First-principles data

compound; space group; method; incompressibility [GPa]
tetragonal Zr4GaSi (zirconium gallium silicide); I422, #97; MACE-MPA-0 (machine-learned potential); 108
orthorhombic TiNb3B4 (titanium niobium boride); Pmm2, #25; DFT-HSE06; 272
monoclinic Ba2YAu5S6 (barium yttrium gold sulfide); C2/m, #12; DFT-PBEsol; 56
CoRh3Sn8; P422; MACE-MPA-0 (machine-learned potential); 109
tetragonal CsRbSe (cesium rubidium selenide); P4/nmm, #129; DFT-PBEsol; 14
triclinic Zn4MgS4Te; P1, #1; DFT-PBEsol; 67
orthorhombic intermetallic Fe3CoNi2; Pmmm, #47; PET-OMat-S (machine-learned potential); 157
Ni5SiAs; P4/mmm; HSE03; 200